[r2SCAN meta-GGA] AuYSi in P6₃/mmc, No. 194: net moment = 0.00 μB/atom
[HSE06 hybrid DFT] AlCdSbSe in R3m, No. 160: net moment = 0.00 μB/atom
[rev-vdW-DF2] Ca₂As in R3̄m, No. 166: net moment = 0.00 μB/atom
[r2SCAN+rVV10] Be₂AuRu in Fm3̄m, No. 225: net moment = 0.00 μB/atom
[r2SCAN meta-GGA] Pd₃Ba₂Sb₄ in I4/mmm, No. 139: net moment = 0.00 μB/atom
[r2SCAN meta-GGA] Fe₇Ge in Fm3̄m, No. 225: net moment = 2.36 μB/atom
[r2SCAN meta-GGA] Ga₄CdSb₄Se in R3m, No. 160: net moment = 0.00 μB/atom
[r2SCAN meta-GGA] silver metasilicate in Cmc2₁, No. 36: net moment = 0.00 μB/atom
[HSEsol] GaCuTeS in I2₁2₁2₁, No. 24: net moment = 0.00 μB/atom
[r2SCAN+rVV10] Sn₄Hf₅ in P6₃/mcm, No. 193: net moment = 0.00 μB/atom
[r2SCAN meta-GGA] AlIn₂As₃ in I4̄m2, No. 119: net moment = 0.00 μB/atom
[r2SCAN meta-GGA] Hf2ReZn in Fm-3m: net moment = 0.00 μB/atom
[r2SCAN meta-GGA] A15 Mo3Os in Pm-3n: net moment = 0.00 μB/atom
[HSE06 hybrid DFT] cadmium metavanadate in C2/m, No. 12: net moment = 0.00 μB/atom
[r2SCAN meta-GGA] Zn₂Ba₂ClF₇ in P2₁/m, No. 11: net moment = 0.00 μB/atom
[r2SCAN+rVV10] Pt₂KS₃ in R3̄m, No. 166: net moment = 0.00 μB/atom